Calculated properties

4H-SiC [P63mc], N on C's site next to Si on C's site, 4H polytype, charge 0, spin 1/2, on the hexagonal site of C and the quasi-cubic site of C, about Cs symmetry, nucleus: Si with 3 C at 1.87 to 1.90 Å and 1 N at 1.88 Å, 2.78 Å from the atom with the most spin by hybrid DFT (HSE06) (remark: this charge is never the stable one; the isotropic part lacks core polarization) => isotropic ²⁹Si hyperfine coupling a -7.75 MHz, axial ²⁹Si hyperfine coupling b (A∥ = a + 2b) -6.93 MHz
an O vacancy with added H near the interface of HfO2 on Si(001), 6.5 Å into the amorphous HfO2 from interface 1, the upper (001) face of Si against HfO2 by TASK (remark: one site in one model; one charge is only metastable; the passivant doesn't stay bonded at the defect; an unsure charge correction; its depth differs with its charge; the same calculation in HSE06 missed its lab check) => transition level above valence band of Si (+3/+1) -0.35 eV
GaN(10-10) surface with one NH2 bonded to each topmost Ga atom and one H to each topmost N atom, reaction N-GaMe2* + NH3 + NH3 → N-GaMe(NH2)* + CH4 + NH3 (co-reactant's ligand exchange; following N-H* + GaMe3 → N-GaMe2* + CH4; the grafted Ga is bonded to one N and one NH2 of the surface), 0.99 nm² cell by HSE06-D3(BJ)//r2SCAN+rVV10 => theoretical gap of the thin slab with its surface states (before the step) 3.57 eV, highest occupied level of the slab (before the step, relative to vacuum) -5.82 eV, lowest unoccupied level of the slab (before the step, relative to vacuum) -2.25 eV, theoretical gap of the thin slab with its surface states (at the transition state) 3.46 eV, theoretical gap of the thin slab with its surface states (after the step, with any gaseous product gone) 3.49 eV, highest occupied level of the slab (after the step, with any gaseous product gone, relative to vacuum) -5.67 eV
surface reaction HCO_ads → CH_ads + O_ads on RuAl(110), Al/Ru termination by optB88-vdW//rev-vdW-DF2 (remark: not checked against measurements) => reaction energy (each species adsorbed separately) -0.87 eV
α-cristobalite SiO2(101) with a single-silanol density of 4.9 nm⁻², band of the symmetric Al-C stretch of CH3 bonded to Al (the lower in wavenumber of 2 such; one mode per cell) at the reacting site after the step O-SiMe3* + Al2Me6 → O-Al2Me5* + SiMe4 (earlier: SiMe3(NMe2) binds at O-H and loses NMe2 as HNMe2), 1.6 nm² cell by r2SCAN+rVV10 (remark: such values missed their lab check in r2SCAN+rVV10; the product may have lower forms; less sure, as it couples to atoms that were held) => harmonic wavenumber 548 cm-1, harmonic wavenumber with D in place of H 494 cm-1
diamond cubic Si [Fd-3m], Ga on Si's site next to Pt on Si's site, in its lowest form at each charge by hybrid DFT (HSE06) (remark: the spin is unsure) => relaxation volume (charge -1, Fermi level at the valence band top) 1.4 Å³, relaxation volume (charge -1, Fermi level at the conduction band bottom) 4.3 Å³, slope of the formation energy with tensile biaxial strain in the (001) plane (charge -1, Fermi level at the valence band top, minimum over orientations) -91 meV/%, slope of the formation energy with tensile biaxial strain in the (001) plane (charge -1, Fermi level at the valence band top, maximum over orientations) 29 meV/%, slope of the formation energy with tensile strain under uniaxial stress along [110] (charge -1, Fermi level at the valence band top, minimum over orientations) -139 meV/%, slope of the formation energy with tensile strain under uniaxial stress along [110] (charge -1, Fermi level at the valence band top, maximum over orientations) 54 meV/%
amorphous-phase GeS2, reaction S-S + CH3OH → S-OCH3 + H-S of one molecule with one S-S bond, at one 2.05 Å bond picked as typical, with the attacked S bonded to 1 S and 1 Ge, and the leaving S to 1 S and 1 Ge at an angle of 101° to the bond, at the transition state by r2SCAN+rVV10 (remark: a learned potential made the glass; the highest of 2 saddles) => Bader charge of the attacked S 0.02 e, Bader charge of the leaving S -0.13 e, Bader charge of the molecule's O -1.06 e, Bader charge of the transferred H 0.21 e
Hf-N bond-breaking reaction in wet etching of an oxidized hafnium nitride surface (modeled as the cluster HfF3-NHHf(OH)3) by aqueous HF2⁻, 3 further explicit waters, etchant at 1 mol/L, a path on which the metal first binds the new group by B3LYP-D4/C-PCM (remark: this method missed its lab check; the metal has fewer neighbors than in many solids, so may react far more easily than its film; the metal may hold too few waters; ωB97M-V's barriers on metals are below measured ones; forms with a further bridge, which can be much lower, were left out) => Gibbs energy rise at 25 °C (between the two points that set ωB97M-V's barrier) 68.3 kJ/mol
zircon-type HfO4Si, substitutional Ti impurity at the Hf site next to the H interstitial, charge 0, spin 1/2, about C1 symmetry, nucleus: O with 1 Si at 1.61 Å, 1 Ti at 2.09 Å and 1 Hf at 2.21 Å, 2.09 Å from the atom with the most spin by r2SCAN on HSE06 geometries => quadrupole coupling eQVzz/h of ¹⁷O 2.83 MHz, net spin on the atom (in its Voronoi cell) 0.022 electrons
CH3CH2OH* → CH3CH2O* + H* step on an Ir(111) slab with 2.5 Me-amd per nm² already adsorbed, 1.61 nm² cell, Me-amd: N,N'-dimethylacetamidinate by harmonic transition-state theory on optB88-vdW//rev-vdW-DF2 (remark: the same calculation in rev-vdW-DF2 missed its lab check on clean surfaces' barriers) => log10 of the forward rate constant in s⁻¹ (200 °C) 6.1, log10 of the forward rate constant in s⁻¹ (300 °C) 7.2, log10 of the forward rate constant in s⁻¹ (400 °C) 7.9, log10 of the backward rate constant in s⁻¹ (300 °C, per site at unit coverages) 8.3
borosilicate glass (Si30B8O72 model, Si:B = 15:4), one H2O molecule by transition-state theory on r2SCAN on r2SCAN+rVV10 geometries (remark: not checked against measurements; the glass is a bond-switching model; uncertain by an order of magnitude or more; a real film may be far more permeable; in some cells what the saddle joins is unconfirmed, or the barrier is only a lower bound for its path, or a lower path may be missing) => log10 of the permeability in mol/(m s Pa) (dilute gas, 200 °C, median over 5 cells) -20.5, log10 of the permeability in mol/(m s Pa) (dilute gas, 400 °C, median over 5 cells) -19.2, log10 of the permeability in mol/(m s Pa) (dilute gas, 900 °C, median over 5 cells) -17.7
a-GaZnO (Ga:Zn = 1:1), Ga atom (bonded to 4 O; 3.67 Å from the defect) at interstitial H (charge -1; as a hydroxyl; nearest metals Ga at 2.5 Å, Ga at 2.6 Å, Zn at 2.6 Å, Zn at 2.9 Å and Zn at 3.4 Å) by DFT (r2SCAN) (remark: such values missed their lab check; a learned potential made the glass; metals trap two of the electrons; includes a lasting rearrangement of the glass) => quadrupole coupling C_Q of ⁷¹Ga 16.2 MHz, field-gradient asymmetry η 0.68